First-principles data

CaLaAgTe3 (P21/m), (110) surface, 7.7 Å film
functional: optB86b-vdW
theoretical smallest direct gap: 1.141 eV

K2CaBr4 (C2/m)
functional: N12-SX
theoretical smallest direct gap: 5.423 eV

SrH4N2 (I41/amd), (110) surface plane, 7.7 Å film
functional: HSE
theoretical smallest direct gap: 3.756 eV

NaAg4Cl5 (I4/mmm)
functional: mTASK
theoretical smallest direct gap: 4.061 eV

Re2SSeTe2 (P-1), free-standing 2D crystal, 1 layer
functional: LDA
theoretical smallest direct gap: 1.143 eV

InGaO2 (R-3m), (11-20) surface plane, 6.0 Å film
functional: HSE
theoretical smallest direct gap: 0.282 eV

InAl2As3 (Cmc21)
functional: HSE
theoretical smallest direct gap: 2.003 eV

RbLiHgF6 (P312), (11-20) surface plane, 5.4 Å film
functional: HSE
theoretical smallest direct gap: 1.609 eV

RbAlSbH (R3m), (11-20) surface, 13.1 Å film
functional: HSE
theoretical smallest direct gap: 1.829 eV

Pt2S3Se (P2/m)
functional: HSE06+D3
theoretical smallest direct gap: 1.207 eV

CdCN2 (R-3m), (11-20) surface, 8.8 Å film
functional: HSE
theoretical smallest direct gap: 3.342 eV

Hf2N2O (P21/m), (010) surface, 6.8 Å film
functional: HSE
theoretical smallest direct gap: 3.011 eV